## Mg5 Rh6 Si1 (010) surface [Cmmm, orthorhombic], 19.3 Å thin film
GGA-PBEsol results
work function: 4.13 eV

## sodium orthoantimonate [P4_122, tetragonal]
HSE06 results
remark: doubtful
hole mass (harmonic mean over directions): 7.437 m_e